Calculated properties

## A-lanthanum(III) oxide, Ni at the La position (NiLa), net spin 2 μB at charge -1 and 1 μB at charge -2, in a metastable form at charge -1
HISS results
remark: it has rearranged away from the named sites; the host also self-traps holes; such values missed their lab check
emission linewidth at 0 K for hole capture by the -2 charge state: 0.50 eV

## AlN (aluminum nitride), Os at the Al position (OsAl), net spin 1 μB at charge +2 and 0 μB at charge +1
DD-r2SCAN results
remark: such values missed their lab check
full width at half maximum of the emission band at 0 K for electron capture at charge +2: 0.50 eV
emission linewidth at 0 K for hole capture by the +1 charge state: 0.47 eV

## monoclinic hafnium dioxide (P2₁/c), W–vacancy defect pair (WHf–VO), on the O site with 3 Hf neighbours at a mean 2.08 Å, net spin 2 μB at charge 0 and 3 μB at charge -1, in a metastable form at charge 0
HISS results
remark: the host also self-traps holes; such values missed their lab check
emission linewidth at 0 K for hole capture by the -1 charge state: 0.54 eV

## 4H-silicon carbide (P6₃mc), vacancy–O defect pair (V_Si–Oᵢ), on the quasi-cubic site of Si, net spin 1 μB at charge -1 and 0 μB at charge -2, in a metastable form at charge -1
r²SCAN results
remark: the same atoms are lower as another defect; such values missed their lab check
emission linewidth at 0 K for hole capture by the -2 charge state: 0.37 eV

## Si (silicon), C–N defect pair (Cᵢ–Nᵢ), net spin 1 μB at charge 0 and 0 μB at charge -1
r²SCAN results
remark: such values missed their lab check
emission linewidth at 0 K for hole capture by the -1 charge state: 0.12 eV

## C (Fd-3m), N on C's site next to interstitial H, net spin 1 μB at charge +1 and 0 μB at charge 0
r²SCAN results
remark: such values missed their lab check
full width at half maximum of the emission band at 0 K for electron capture at charge +1: 0.62 eV

## alpha-aluminium oxide (R3̄c), Co at the Al position (CoAl), net spin 0 μB at charge 0 and 1 μB at charge -1, in a metastable form at charge -1
DD-r2SCAN results
remark: a lower electronic state was found; such values missed their lab check
full width at half maximum of the emission band at 0 K for electron capture at charge 0: 0.85 eV
emission linewidth at 0 K for hole capture by the -1 charge state: 0.81 eV

## GaN (gallium(III) nitride), Ca–vacancy defect pair (CaGa–VGa), net spin 1 μB at charge +1 and 0 μB at charge 0
DD-r2SCAN results
remark: the same atoms are lower as another defect; such values missed their lab check
full width at half maximum of the emission band at 0 K for electron capture at charge +1: 0.42 eV

## β-gallia (C2/m), Mo at the Ga position (MoGa), on the Ga site with 4 O neighbours at a mean 1.84 Å, net spin 0 μB at charge +3 and 1 μB at charge +2, in a metastable form at charge +2
HSE06 results
remark: such values missed their lab check
full width at half maximum of the emission band at 0 K for electron capture at charge +3: 0.51 eV

## β-silicon nitride, C–C defect pair (CSi–CSi), net spin 0 μB at charge 0 and 1 μB at charge -1, in a metastable form at charge 0
r²SCAN results
remark: one charge is never the lowest (negative U); the pair isn't bound at some charges; such values missed their lab check
full width at half maximum of the emission band at 0 K for electron capture at charge 0: 0.61 eV
emission linewidth at 0 K for hole capture by the -1 charge state: 0.65 eV

## HfZrO4 (Pc), vacancy of O next to a vacancy of O, on the O site with 2 Hf + 1 Zr neighbours at a mean 2.11 Å and the O site with 2 Hf + 2 Zr neighbours at a mean 2.19 Å, net spin 1 μB at charge -1 and 0 μB at charge -2, in a metastable form at charge -1
HSE06 results
remark: one charge is never the lowest (negative U); the host also self-traps holes; such values missed their lab check
emission linewidth at 0 K for hole capture by the -2 charge state: 0.39 eV

## zinc-blende GaAs (F-43m), W on Ga's site, net spin 2 μB at charge +1 and 1 μB at charge 0
r²SCAN results
remark: the spin is unsure; such values missed their lab check
full width at half maximum of the emission band at 0 K for electron capture at charge +1: 0.09 eV
emission linewidth at 0 K for hole capture by the 0 charge state: 0.09 eV